RPBE+D3 predicts that a freestanding sheet of Bi₂Te₃ (bismuth(III) telluride) (two layers, parallel, Te over Bi) has an ionization potential (IP) of 5.13 eV.

HSE06@PBE predicts that a freestanding sheet of WS₂ (tungsten disulphide) (two layers, turned 180°, S over S) has an ionization potential (IP) of 5.71 eV.